{"formula": "the reaction acac* + N2H4* → Hacac* + NH2NH* on Rh(100)", "case": "Hacac: acetylacetone (enol), acac: acetylacetonate", "xc": "r2SCAN+rVV10//rev-vdW-DF2", "remark": "the same calculation in rev-vdW-DF2 missed its lab check; a lower minimum lies just before the saddle", "activation barrier from the separately adsorbed reactants [eV]": 0.42}
{"formula": "the reaction Ir(CH2CHCH2)3* + O* → Ir(CH2CHCH2)2* + CH2CH(CH2)O* on Ir(111) precovered with 5.0 O per nm²", "case": "1.61 nm² cell", "xc": "rev-vdW-DF2", "remark": "this method missed its lab check on clean surfaces' barriers; a lower path may have been missed; only an estimate, as no saddle converged", "activation barrier from the separately adsorbed reactants [eV]": 0.94}
{"formula": "reaction H2* + Cl* → HCl* + H* on Al-terminated D023-ZrAl3(110)", "xc": "optB88-vdW//rev-vdW-DF2", "remark": "the same calculation in rev-vdW-DF2 missed its lab check; DFT didn't follow the whole path", "activation barrier from the separately adsorbed reactants [eV]": 1.57}
{"formula": "the reaction MoH* + H* → Mo* + H2* on Mo/Si-terminated tetragonal MoSi2(110)", "xc": "optB88-vdW//rev-vdW-DF2", "remark": "the same calculation in rev-vdW-DF2 missed its lab check", "activation barrier from the separately adsorbed reactants [eV]": 0.43}
{"formula": "the reaction Mo(PhEt)2* + O* → Mo(PhEt)* + cyclo[C(CH2CH3)(O)CHCHCHCHCH]* on Mo(321) precovered with 7.8 O per nm²", "case": "1.67 nm² cell, PhEt: ethylbenzene", "xc": "r2SCAN+rVV10//rev-vdW-DF2", "remark": "the same calculation in rev-vdW-DF2 missed its lab check on clean surfaces' barriers; a pose with a barely broken bond is lower; an adsorbate's ring lies on the surface, and has nearly left its metal; an adsorbed state may be short-lived; the layer rearranges into a higher form than its reference, and a lower one may exist; the barrier may be far too high, as the path may not begin at the reactant's lowest pose; the path may rise further; the barrier may be too low, as DFT didn't follow the whole path; a lower path may have been missed; only an estimate, as no saddle converged", "activation barrier from the separately adsorbed reactants [eV]": 4.75}
{"formula": "reaction Ru(cod)(CO)3* + O* → Ru(cod)(CO)2* + CO2* on Ru(0001) precovered with 7.5 O per nm²", "case": "1.59 nm² cell, cod: 1,5-cyclooctadiene", "xc": "rev-vdW-DF2", "remark": "this method missed its lab check on clean surfaces' barriers; a ligand is bound by another atom than usual; the barrier may be too low, as DFT didn't follow the whole path; DFT didn't follow the whole path", "activation barrier from the separately adsorbed reactants [eV]": 1.92}
{"formula": "reaction Ni(tmeda)Cl2* + Al(C2H5)2* → Ni(tmeda)Cl* + Al(C2H5)2Cl* on Al-terminated Ni2Al3(10-11)", "case": "tmeda: tetramethylethylenediamine", "xc": "RPBE//rev-vdW-DF2", "activation barrier from the separately adsorbed reactants [eV]": 0.88}
{"formula": "the reaction RuF5* + AlCl3* → AlCl3F* + RuF4* on Al/Ru-terminated RuAl(110)", "xc": "RPBE//rev-vdW-DF2", "remark": "the path may rise further; only an estimate, as no saddle converged; further bonds break past the saddle", "activation barrier from the separately adsorbed reactants [eV]": 0.39}